We ran BEEF-vdW on PtTiS2Se2 [P-3m1, trigonal] (at a pressure of 6 GPa) and found that its density of electronic states g(E) within roughly 0.2 eV on either side of the Fermi level is 0.232 states/eV per atom.
When TaIrGe [P-62m] (on the lattice of TaNiGe) is calculated with optPBE-vdW, the density of electronic states g(E) within roughly 0.2 eV on either side of the Fermi level is 0.789 states/eV per atom.